dimolybdenum carbide in #60, Cr solute, element-rich limits at μ<sub>i</sub> = μ<sub>i</sub>(pure element) or where a vacancy formation energy reaches zero, other compounds neglected by PBEsol on r2SCAN geometries (remark: the same calculation in r2SCAN missed its lab check) -> Q (V_Mo mechanism, equilibrium, Mo-rich, from the most stable site) 5.59 eV, equilibrium E<sub>a</sub> for Mo-vacancy-assisted diffusion from the ground-state site, C-rich 5.29 eV
trimolybdenum silicide in #223, Re solute, element-rich limits at μ<sub>i</sub> = μ<sub>i</sub>(pure element) or where a vacancy formation energy reaches zero, other compounds neglected by r²SCAN (remark: this method missed its lab check) -> Q (V_Mo mechanism, equilibrium, Mo-rich, from the most stable site) 5.17 eV, equilibrium E<sub>a</sub> for Mo-vacancy-assisted diffusion from the ground-state site, Si-rich 4.73 eV